Relaxed structures from a DFT study of the aqueous cleavage of the Si-C bond of Si(OH)3-CH2SiH3 (a cluster model of SiC or SiCO) by HF; 3 further explicit waters

They can include metastable forms and fragments. Learned potentials proposed many of the starting structures.

An intermediate (1 C, 1 F, 15 H, 6 O and 2 Si atoms, singlet), relaxed in B3LYP-D4 in a continuum of water:
25
pbc="F F F"
O 1.015 0.565 1.016
Si 0.649 0.13 -0.595
O -0.657 -0.911 -0.012
O -0.546 1.029 -1.429
C 1.62 -1.244 -1.435
Si 2.83 -2.108 -0.305
F 1.831 1.337 -1.128
O -3.28 -0.62 0.106
O -2.51 1.802 0.04
O -1.105 1.861 2.187
H 1.774 1.164 1.073
H -2.301 -0.842 0.076
H -0.163 1.757 -1.941
H 0.929 -2.012 -1.819
H 2.199 -0.849 -2.286
H 3.856 -1.166 0.216
H 2.135 -2.711 0.866
H 3.549 -3.207 -1.007
H -2.993 0.894 0.123
H -0.363 -1.557 0.645
H -3.6 -0.946 0.961
H -2.02 1.923 0.938
H -1.751 1.576 -0.616
H -0.295 1.398 1.849
H -0.804 2.736 2.477
